## Ge8 Hf1 Nb2 Ti1 [C222, no. 21]
DFT-r2SCAN results
remark: doubtful: it includes the strain energy of another functional's geometry
formation energy referenced to the F222 phases of TiNbGe4 and HfNbGe4: 0.697 meV/atom